Simulation summary

With MACE-MPA-0 (machine-learned potential), we obtain for ZrVNb₂N₄ (zirconium vanadium niobium nitride) (space group P3m1) an incompressibility of 292 GPa.
Calculations on the Ru-Al compound RuAl₂ (space group Fddd) with DFT (r2SCAN) yield an incompressibility of 186 GPa.